Computed values

[r²SCAN ΔSCF on r²SCAN+rVV10 geometries] amorphous HfO2 with 6.7 F atoms/nm², C atom (bonded to O and 2 C, and to O of the surface) of intact adsorbed hexafluoroacetylacetone (enol), 0.84 nm⁻² coverage (remark: its lab check passed, but had no case like this; one small patch, and a learned potential made the glass; the surface is metastable, as it has a lower form; a bond of the surface opens): core-level C 1s binding energy (from the vacuum level of the adsorbate-free surface, calibrated to one measured line) = 294.21 eV
[PBEsol ΔSCF on r²SCAN+rVV10 geometries] pristine α-Al2O3(1-102), C atom (bonded to 2 O and C, and to O of the surface) of intact adsorbed acetic acid, 0.82 nm⁻² coverage (remark: at best metastable, as a reacted form is lower): core-level C 1s binding energy (from the vacuum level of the adsorbate-free surface, calibrated to one measured line) = 294.80 eV
[HSE06 ΔSCF on r²SCAN+rVV10 geometries] α-cristobalite SiO2(101) with 4.9 Q³ silanols/nm², C atom (bonded to H, O and 2 C) of intact adsorbed GaMe2(OiPr), 0.61 nm⁻² coverage (remark: its lab check passed, but had no case like this): core-level C 1s binding energy (from the vacuum level of the adsorbate-free surface, calibrated to one measured line) = 291.89 eV